Computed values

We ran DFT-LDA on HfSe2 (P63/mmc, hexagonal) (remark: doubtful: it includes the strain energy of another functional's geometry) and found that its E − E_1T is 171.8 meV atom⁻¹.
We ran DFT-LDA on HfS2 (P63/mmc, hexagonal) (remark: doubtful: it includes the strain energy of another functional's geometry) and found that its E − E_1T is 213.0 meV atom⁻¹.
We ran LDA (VWN) on CrSe2 (Fd-3m) (remark: doubtful: it includes the strain energy of another functional's geometry) and found that its E − E_1T is 35.40 meV atom⁻¹.
We ran PET-MAD-S 1.6+D3(BJ) (machine-learned potential) on MgCl2 (Fm-3m, cubic) and found that its E − E_1T is 351.6 meV atom⁻¹.
When CrTe2 (Pa-3, cubic) is calculated with SevenNet-0 (machine-learned potential) (remark: doubtful: it includes the strain energy of another functional's geometry), the E − E_1T is 59.52 meV atom⁻¹.